DFT results

When ZnAl2P2I2 in C2 ((001) plane strained biaxially by +2%) is calculated with MACE-MPA-0 (machine-learned potential), the volume is 30.2 Å³ per atom.

We ran HSE06@PBE on GeSiO4 in Ima2 and found that its calculated smallest direct gap is 5.835 eV.